Simulation summary

Calculations on the fragmentation Ta(NH$_3$)I$_4$(a) → TaI$_4$(a) + NH$_3$(a) on (10-11)-oriented ε-TaN with nitrogen termination with rev-vdW-DF2 (remark: this method missed its lab check) yield a transition-state energy relative to the adsorbed reactant of 0.55 eV.